Task: estimate the the learned potential PET-MAD result for Hf2N2Te (Immm).
Answer: height above the crystal of the lowest other structure found, as a learned potential alone relaxes both -14 meV per atom